Computed values

Compound, Space group, Theory, Net moment [μB per atom]
KCu32Ag6, No. 164, DFT-r2SCAN, 0.0
TiCoGa4Al, No. 123, DFT-r2SCAN, 0.0
Ta2W2O11, R-3m, r²SCAN+rVV10, 0.0
BaAg2SiTe4, No. 121, DFT-r2SCAN, 0.0
boron nitride, No. 42, r²SCAN+D4, 0.0
Ti5CN3, No. 1, DFT-r2SCAN, 0.0
TlPd3O4, No. 225, DFT-r2SCAN, 0.0
KMg3Sn2Sb3O15, No. 147, r²SCAN+rVV10, 0.0